First-principles data

* amorphous Ga2O3, O atom (bonded to 3 Ga; 3.95 Å from the defect) (the higher in coupling of 2 such) at an O vacancy holding one H (charge +1; as H on metal; the missing O was bonded to 4 Ga; nearest metals Ga at 1.8 Å, Ga at 2.1 Å, Ga at 2.2 Å, Ga at 2.3 Å and Ga at 3.4 Å): LAK on r2SCAN geometries (remark: such values missed their lab check; a learned potential made the glass) ¹⁷O QCC (C_Q) 5.68 MHz
* Pd3Pb2Se2 (space group R-3m), r2SCAN structure: r2SCAN + spin-orbit coupling product of bulk resistivity and electron mean free path for current along a, with constant mean free path 42.4 ×10⁻¹⁶ Ω m², c-axis ρ₀λ figure of merit in the constant-mean-free-path approximation 35.1 ×10⁻¹⁶ Ω m², ρ×λ figure of merit (constant mean free path, from the isotropic average of the conductivity tensor) 39.6 ×10⁻¹⁶ Ω m²
* bare Cu(111), H2O adsorbed on a full inhibitor layer of pyrrole (bound by pyrrole → C4H4N* + ½ H2; 4.0 per nm²), 1.48 nm² cell: transition-state theory on r2SCAN+rVV10 (remark: this method missed its lab check on layers' densities and losses; includes a rearrangement of the surface) Arrhenius activation energy of molecular desorption at 250 °C 0.43 eV, log10 A (s⁻¹), molecular desorption, 250 °C 16.6, common logarithm of k_des in s⁻¹ for the molecularly adsorbed species leaving intact at 150 °C 11.5, common logarithm of k_des in s⁻¹ for the molecularly adsorbed species leaving intact at 250 °C 12.5
* the gas-phase insertion MoO2I2 + SiCl2 → MoO2(SiCl2I)I: PBE0-D3(BJ)//ωB97X-D3(BJ) (remark: the same calculation in ωB97M-V missed its lab check on transition metals' reaction enthalpies; a species has a lower, rearranged form) 298 K reaction enthalpy -117.0 kJ mol⁻¹
* low-density amorphous SiO2 network, one CO2 molecule: r2SCAN on r2SCAN+rVV10 geometries (remark: not checked against measurements; the glass is a bond-switching model; in some cells what the saddle joins is unconfirmed, or a lower path may be missing, or the top is approximate, as no saddle converged, or one of the path's saddles is unconfirmed, so the barrier may be too low) gas permeation barrier, taken as the maximum insertion energy along the easiest path through the glass with respect to the free gas (median of 5 supercells) -0.01 eV, overall diffusion barrier along the optimal minimum-energy path (MEP) through the glass, referenced to the lowest-energy site (5-cell median) 0.22 eV
* the gas-phase reaction Ru(cyclo[CHCHCHCHN])(EtCp) + Si(OH)(NH2)3 → Ru(OSi(NH2)3)(EtCp) + cyclo[CHCHCHCHNH], second reactant: a molecular model of a silanol on nitride; surface modeled: silicon nitride: transition-state theory with Eckart tunneling on r2SCAN-D4//ωB97X-D3(BJ) (remark: not checked against measurements; another of the model's groups binds in the highest saddle, which may lie too low; part of the path wasn't followed, so the barrier may be higher) log10(k∞/cm³ molecule⁻¹ s⁻¹) at 100 °C -25.2, log10(k∞/cm³ molecule⁻¹ s⁻¹) at 200 °C -23.3, log10(k∞/cm³ molecule⁻¹ s⁻¹) at 300 °C -22.1, log10(k∞/cm³ molecule⁻¹ s⁻¹) at 400 °C -21.3
* CH2CH adsorbed on Si-terminated Mo5Si3(110): optB88-vdW//rev-vdW-DF2 (remark: the same calculation in rev-vdW-DF2 missed its lab check) formation energy referenced to gas-phase CH4 and H2 1.60 eV
* hydrogen interstitial (H_i) in amorphous In-Ga oxide with In:Ga = 3:1, mean across samples, EF at CBM, reservoir ½H2: HSE06 (relaxed in HSE06) (remark: a learned potential made the glass; the activation energy is too high, to judge by measurements) E_f + Em (lowest formation energy, long-range migration barrier), q = +1 -0.01 eV
* amorphous-phase ZrO2, reaction Zr-O + HCl → Zr-Cl + H-O of one molecule with one Zr-O bond, local geometry of one site selected for a low transition state: Zr–O 2 Å, Zr–O–Zr 146°, 6 O nearest neighbours at the attacked Zr, 2 Zr at the leaving O: r2SCAN+rVV10 (remark: a learned potential made the glass; other bonds change too; the molecule falls apart with next to no barrier; the attacked bond doesn't fully break) zero-point energy correction to the reaction energy (relative to the free gas and the empty glass) 0.18 eV
* In-doped 4H-SiC (P6₃mc, 1.0×10²¹ cm⁻³, 2.08% of C sites substituted), uncharged dopants in a regular array, each on a hexagonal site next to 4 silicon atoms, r2SCAN lattice as before doping, 3m symmetry at the dopant, SOC ignored: TASK on r2SCAN geometries (remark: not checked against measurements; another form is close in energy, and other methods may prefer it) projection of the CBM state onto In 3.7 %, energy of the minority-spin conduction band edge relative to the majority-spin edge 0.019 eV
* CoSi (space group P213), free-standing 1.27 nm thick (111) film, 20 atomic layers, unlike faces with the top one Co-terminated and cut 0.71 Å above the next Si layer: PBEsol on rescaled r2SCAN geometries (remark: functionals differ widely on its moments) highest atom-resolved magnetic moment 0.35 Bohr magnetons, minimum local magnetic moment (negative if antiparallel to the largest) -0.05 Bohr magnetons, Σμ_i over all atoms in the 40-atom cell 2.95 Bohr magnetons
* clean Si(001)-2×1, strained by −3.0% in its plane, reaction Si2H6(g) → Si2H5* + H* (dissociative adsorption) at the two atoms of one dimer (bare Si and bare Si), 2.22 nm² cell: r2SCAN+rVV10 ZPE(TS) − ZPE(adsorbed state) -0.01 eV, ΔZPE of the transition state relative to the separated reactants 0.01 eV, zero-point vibrational energy (ZPVE) correction to the adsorption energy of the reactant before it reacts 0.02 eV, zero-point vibrational energy (ZPVE) correction to the reaction energy of the product relative to the separated reactants 0.04 eV
* *MoF6 + *H → *MoF5 + *HF on MoSi2(10-11) (hexagonal, Si-terminated): rev-vdW-DF2 (remark: this method missed its lab check; the surface itself rearranges; only an estimate, as no saddle converged) activation energy relative to the separately adsorbed reactants 1.38 eV
* amorphous-phase Si4O5N2, one Xe atom, lowest-energy interstitial site of one cell, centre 3.17 Å from the nearest pristine host atom, shortest contact with the host Xe···O 3.25 Å, static configuration: r2SCAN+rVV10 (remark: a learned potential made the glass) atoms-in-molecules (AIM) charge on xenon 0.05 e, greatest distance moved by any atom of the glass 0.09 Å, host strain energy 0.04 eV
* amorphous In-Zn-O with In:Zn = 1:1, hydroxyl's H at interstitial H (charge -1; with two electrons trapped on metals): HSE06 on r2SCAN geometries (remark: such values missed their lab check, which had only other elements; a learned potential made the glass; most sites may ionize in a larger cell; some sites aren't minima in HSE06; most sites include a lasting rearrangement of the glass; most sites are probably less stable than at charge +1) absolute ²H quadrupole coupling constant C_Q, averaged over 16 sites 0.228 MHz, smallest ²H NMR quadrupolar coupling magnitude C_Q in a set of 16 sites 0.130 MHz, ²H C_Q magnitude (max. of 16 sites) 0.294 MHz, site-to-site variation in the absolute ²H quadrupole coupling constant C_Q (1σ, 16 sites) 0.059 MHz, mean magnitude of the ²H quadrupolar coupling constant C_Q over the 6 sites whose O is bonded to 2 In and 1 Zn 0.220 MHz, size of the quadrupole coupling C_Q of ²H (mean over the 5 sites where its O is bonded to 3 In) 0.255 MHz
* shorted parallel-plate capacitor made of (0001)-oriented WZ ZnO and (111)-oriented, tantalum-terminated TaN electrodes, 8 cation planes thick, rock-salt TaN strained to fit the film, single domain, at the interface that the polarization points away from: r2SCAN+rVV10 (remark: not checked against measurements; an interface reacted) distance between the film's outermost cation plane and the first electrode plane 3.45 Å, buckling of the first electrode layer 0.00 Å, Bader charge per unit area of the electrode half nearer the interface 13.09 e/nm², mean Bader charge on the outermost oxygen atoms of the film -1.32 e, maximum protrusion of film oxygen beyond the film's outermost cations 2.38 Å